Simulation summary

At the r2SCAN meta-GGA level, monoclinic ordered Ge0.875Si0.125 in Cm (under uniaxial strain of +1.5% in the [100] direction) shows a V/N of 23 Å^3/atom.